Computed values

the reaction Ti(CH2)Cl3* → TiCl3* + CH2* on Si-terminated C54-TiSi2(111)
functional: rev-vdW-DF2
r(Ti···C) of the scissile bond in the transition structure: 2.91 Å
ν‡ (magnitude of the imaginary frequency, fixed slab): 28 cm-1
net atomic Bader charges summed over the adsorbate in the transition state: -1.06 e
ZPE correction to E_a,fwd: -0.02 eV